Simulation summary

[HSE06 hybrid DFT] Ti_ad on free-standing ML 2H-WS2 at 2% tensile biaxial strain (remark: not checked against measurements): binding energy of the free neutral atom to the sheet (positive if bound) = 1.97 eV